Simulation summary

La6P2NTe3 (C2/m) by r2SCAN+rVV10 => real part of the relative permittivity at 633 nm 6.9, ε″(633 nm) 2.6
Ta2Nb5Mo4 (C2/m) by DFT-r2SCAN => real part of the relative permittivity at 633 nm -3.3, ε″(633 nm) 26
HfAuZn (P-62m) by DFT-r2SCAN => real part of the relative permittivity at 633 nm 5.5, ε″(633 nm) 31
CaMgAg4 (F-43m) by DFT-r2SCAN => real part of the relative permittivity at 633 nm -15, ε″(633 nm) 7.2
CaRhIn (P-62m) by DFT-r2SCAN => real part of the relative permittivity at 633 nm -6.7, ε″(633 nm) 20
La5Au4In (P4/mmm) by DFT-r2SCAN => real part of the relative permittivity at 633 nm -6.3, ε″(633 nm) 19
cubic RhSi (P2_13) by DFT-r2SCAN => real part of the relative permittivity at 633 nm 13, ε″(633 nm) 8.9
BaSr2Zn9 (R-3m) by DFT-r2SCAN => real part of the relative permittivity at 633 nm -16, ε″(633 nm) 11
Sr2RhIr3Si4 (P-4m2) by DFT-r2SCAN => real part of the relative permittivity at 633 nm -5.9, ε″(633 nm) 12
YAgIn (P-6m2) by DFT-r2SCAN => real part of the relative permittivity at 633 nm -3.8, ε″(633 nm) 16
La2TeI2 (R-3m) by r2SCAN+rVV10 => real part of the relative permittivity at 633 nm -0.20, ε″(633 nm) 3.8
Sc8P3OS4 (R-3m) by DFT-r2SCAN => real part of the relative permittivity at 633 nm 0.84, ε″(633 nm) 2.9
LuNiSn4 (Cmmm) by DFT-r2SCAN => real part of the relative permittivity at 633 nm -8.2, ε″(633 nm) 25
ZrNi4Al8 (I4/mmm) by DFT-r2SCAN => real part of the relative permittivity at 633 nm -1.8, ε″(633 nm) 18
ScHfPtZn (F-43m) by DFT-r2SCAN => real part of the relative permittivity at 633 nm -2.6, ε″(633 nm) 9.0
DyIr3B2 (P6/mmm) by DFT-r2SCAN => real part of the relative permittivity at 633 nm 8.9, ε″(633 nm) 17